First-principles data

Al₅In₂GaSb₄As₄ (P1, no. 1) was studied in LDA (remark: doubtful: it includes the strain energy of another functional's geometry), where its alloy formation enthalpy from the Cm parent compounds Al₅Ga₃Sb₄As₄ and Al₅In₃Sb₄As₄ equals 3.008 meV atom⁻¹.